DFT results

With r²SCAN+U+rVV10, we obtain for KPbCuBr5 in C2/c a nearest neighbours (Cu–Br) of 2.39 Å, a nearest neighbours (Pb–Br) of 2.91 Å and a nearest neighbours (K–Br) of 3.19 Å.
With r²SCAN, we obtain for Ga2Y5Ge in I4/mcm a nearest neighbours (Ga–Ga) of 2.72 Å, a nearest neighbours (Y–Ga) of 3.03 Å and a nearest neighbours (Y–Ge) of 3.19 Å.
With r²SCAN, we obtain for AlCuHf2 in Amm2 a nearest neighbours (Cu–Al) of 2.50 Å, a nearest neighbours (Hf–Cu) of 2.81 Å and a nearest neighbours (Hf–Al) of 2.83 Å.
With r²SCAN, we obtain for In2Y4CN in P-3m1 a nearest neighbours (Y–N) of 2.46 Å, a nearest neighbours (Y–C) of 2.47 Å and a nearest neighbours (Y–In) of 3.32 Å.